Computed values

According to SCAN+rVV10, orthorhombic RuCo₃Ni₃Zn (Fmm2) (remark: doubtful: it includes the strain energy of another functional's geometry) has a mixing energy relative to RuNi₆Zn and RuCo₆Zn in the P4/mmm structure of -12.97 meV per atom.